Calculated properties

Task: estimate the rev-vdW-DF2 with HSE06 band edges result for the point defect Bi$_{\mathrm{Mg}}$ in MgZn$_{7}$Se$_{8}$ (space group F-43m, cubic) (ordered compound, μ$_{i}$ set to the pure elements) (remark: not checked against measurements).
Answer: E$_{form}$ (E$_{F}$ at midgap) 3.17 eV and stable charge state q at midgap E$_{F}$ 1 e

Q: What does r2SCAN+rVV10 with HSE06 band edges give for interstitial Fe in rhombohedral Bi2Te3 (space group R-3m) (with the pure elements as reservoirs) (remark: a lower state may be missing; not checked against measurements)?
A: The E$_{form}$ (E$_{F}$ at midgap) is 1.13 eV and the stable charge state q at midgap E$_{F}$ is 2 e.

Q: What does r2SCAN with HSE06 band edges give for the point defect Ba$_{\mathrm{Y}}$ in trigonal yttrium oxide fluoride (Δμ$_{i}$ = 0 for all elements, relative to the elemental phases) (remark: not checked against measurements)?
A: The E$_{form}$ (E$_{F}$ at midgap) is 3.56 eV and the stable charge state q at midgap E$_{F}$ is -1 e.

Q: What does r2SCAN with HSE06 band edges give for the point defect Pd$_{\mathrm{B}}$ in Al$_{7}$BN$_{8}$ (space group Cm, monoclinic) (ordered phase of the alloy, optimal growth conditions for incorporation, chemical potentials of -0.13 eV (Pd) and -1.72 eV (B) relative to their elemental references) (remark: the host itself is unstable; the chemical potentials are unsure; not converged with the cell's size; not checked against measurements)?
A: The E$_{form}$ (E$_{F}$ at midgap) is 2.20 eV.

Task: estimate the r2SCAN+rVV10 with HSE06 band edges result for interstitial Na in GaAlSb2 (space group P-4m2) (an ordered alloy, with the pure elements as reservoirs) (remark: a lower state may be missing; not checked against measurements).
Answer: E$_{form}$ (E$_{F}$ at midgap) -0.01 eV and stable charge state q at midgap E$_{F}$ 1 e

Q: What does r2SCAN with HSE06 band edges give for the point defect Bi$_{\mathrm{P}}$ in InAl$_{3}$P$_{4}$ (space group P-43m, cubic) (ordered compound, μ$_{i}$ set to the pure elements) (remark: not checked against measurements)?
A: The E$_{form}$ (E$_{F}$ at midgap) is 2.01 eV and the stable charge state q at midgap E$_{F}$ is 0.00 e.

Q: What does rev-vdW-DF2 with HSE06 band edges give for the point defect Ti$_{\mathrm{i}}$ in 2H-molybdenum(IV) selenide (space group P6$_{3}$/mmc, hexagonal) (Δμ$_{i}$ = 0 for all elements, relative to the elemental phases) (remark: a lower state may be missing; not checked against measurements)?
A: The E$_{form}$ (E$_{F}$ at midgap) is 1.56 eV and the stable charge state q at midgap E$_{F}$ is 2 e.

Task: estimate the rev-vdW-DF2 with HSE06 band edges result for the point defect Li$_{\mathrm{i}}$ in Al$_{4}$Sb$_{3}$As (space group P-43m, cubic) (ordered compound, μ$_{i}$ set to the pure elements) (remark: a lower state may be missing; not checked against measurements).
Answer: E$_{form}$ (E$_{F}$ at midgap) -0.61 eV and stable charge state q at midgap E$_{F}$ 1 e